DFT results

Compound	Symmetry	Theory	Heat of formation [eV per atom]
SnTi2CGe2	P3m1, No. 156	rev-vdW-DF2	0.15